DFT results

With GGA-PBEsol, we obtain for cubic CsRbMnH6 (F-43m) (lattice fixed to that of CsKMnH6) an average nearest-neighbor distance of 1.956 angstrom and a mean Rb-site bond distance (CN = 12) of 3.051 angstrom. Calculations on monoclinic ordered GaP0.5As0.25Sb0.25 (Cm) (lattice fixed to that of In4P2AsSb) with GGA-PBE yield an average nearest-neighbor distance of 2.606 angstrom and a mean Ga-site bond distance (CN = 4) of 2.680 angstrom.